First-principles data

Q: What does DFT-PBE give for NiMoF6 (R-3)?
A: The heat of formation is -2.17 eV per atom.

Task: estimate the r2SCAN+rVV10 result for MnCrO4 (manganese chromate) (I4_1md).
Answer: magnetic moment 0.83 μB per atom
In the lab, Mn0.5Cr0.5O2 (alloy, orthorhombically distorted rutile, CaCl2 type, Pnnm) shows a saturation moment per atom of 0.107 μB.

Task: estimate the DFT-r2SCAN result for LiCuRu2O6 (Immm) (remark: the magnetic order is undecided).
Answer: maximum magnetic moment on an individual atom 1.19 Bohr magnetons, Js 0.47 T, modulus of the electron spin polarization P(EF) 89 % and magnetic energy difference ΔE = E_other − EFM (lowest-energy other order) 2 meV per magnetic atom

Q: What does DFT-r2SCAN give for TlInO2 (R-3m)?
A: The calculated minimum direct energy gap is 1.41 eV.

Task: estimate the DFT-r2SCAN result for HfV2S4 (P21212).
Answer: maximum magnetic moment on an individual atom 2.13 Bohr magnetons, Js 0.00 T and magnetic energy difference ΔE = E_other − EFM (lowest-energy other order) -272 meV per magnetic atom

Q: What does DFT-r2SCAN give for wurtzite magnesium sulfide (P6_3mc)?
A: The shear modulus is 21 GPa and the elastic modulus (E) is 56 GPa.

Task: estimate the DFT-HSE06 result for Na2Li3(N3)5 (C2/m).
Answer: calculated energy band gap 5.00 eV

Q: What does DFT-PBE give for YNi4In (F-43m)?
A: The bulk modulus B0 is 133 GPa.

Task: estimate the DFT-r2SCAN result for Na6HgO3 (R-3m).
Answer: heat of formation -1.19 eV per atom

Task: estimate the r2SCAN+U+rVV10 result for MgV(OH)6 (R3).
Answer: density 2.79 g/cm3 and E_hull (compound itself excluded from the hull) 38 meV/atom

Q: What does DFT-PBE give for wurtz-stannite Li2CdGeO4?
A: The calculated energy band gap is 2.48 eV.

Q: What does r2SCAN+rVV10 give for SeS3I (P-1)?
A: The calculated energy band gap is 1.51 eV.

Task: estimate the DFT-PBE result for CsGaSe3 (P2_1/c).
Answer: magnetic moment 0.00 μB per atom

Q: What does DFT-r2SCAN give for La2Cu2O5 (P4/mmm)?
A: The density is 6.73 g/cm3, the E_hull (compound itself excluded from the hull) is 106 meV/atom and the cohesive energy per atom is 5.62 eV per atom.

Task: estimate the DFT-HSE06 result for HgP2 (P-3m1).
Answer: calculated minimum direct energy gap 0.53 eV

Task: estimate the DFT-r2SCAN result for Zr2V3Al (P6_3/mmc).
Answer: heat of formation -0.15 eV per atom

Task: estimate the DFT-r2SCAN result for KP4N7 (Pnma).
Answer: E_hull (compound itself excluded from the hull) -33 meV/atom

Q: What does DFT-PBE give for CrRhAs (P-62m)?
A: The magnetic moment is 0.00 μB per atom.

Task: estimate the HSE06+D3 result for Fe2P-type barium iodide.
Answer: calculated energy band gap 3.78 eV

Q: What does DFT-r2SCAN give for NaCaP (Pnma)?
A: The density is 2.29 g/cm3, the E_hull (compound itself excluded from the hull) is 22 meV/atom and the cohesive energy per atom is 3.17 eV per atom.

Task: estimate the r2SCAN+rVV10 result for GdMg2 (Fd-3m).
Answer: density 4.32 g/cm3, E_hull (compound itself excluded from the hull) -10 meV/atom, cohesive energy per atom 2.75 eV per atom and N(EF) 0.75 per eV per atom

Task: estimate the DFT-r2SCAN result for AcBiTe (Pnma).
Answer: density 8.69 g/cm3, cohesive energy per atom 4.13 eV per atom and N(EF) 0.009 per eV per atom

Q: What does DFT-r2SCAN give for PbGa2Te4 (I422)?
A: The average volume per atom is 32.5 Å³ per atom.

Q: What does r2SCAN+rVV10 give for CsAg3TiS4 (P-43m) (remark: without LO-TO splitting)?
A: The highest Γ-point phonon frequency is 432 1/cm.